Calculated properties

When Br* on clean Ru(0001) (coverage 0.99 per nm²) is calculated with rev-vdW-DF2, the d_min(Br_ads-Ru_surf) is 2.59 Å.